Simulation summary

At the r2SCAN+U+rVV10 and HSE06 level, WCl4 [P-1, triclinic] shows an electronic permittivity of 3.90, an ionic permittivity of 2.33, a refractive index of 1.98, a birefringence of 0.382, a reflectance below the gap of 0.108 and an electronic polarisability of 14.5 Å³ per formula unit.

According to DFT-r2SCAN, InGeNbO6 [P42nm] has a powder d of 3.40 pm/V, a largest d with pump and harmonic polarised alike of 8.31 pm/V and a Miller ratio of 0.060 pm/V.

According to r2SCAN+rVV10, AsP3 [Pm, monoclinic] (at T = 600 K) has a median speed (heat carriers along the best direction) of 2.5 km/s and a median lifetime (heat carriers along the best direction) of 2.8 ps.

According to DFT-r2SCAN, NaCaIrH6 [F-43m] has an energy above hull of 0.0 meV/atom, a cohesive energy of 3.35 eV/atom, a density of 4.70 g/cm³ and a formation energy with spin-orbit coupling of -0.647 eV/atom.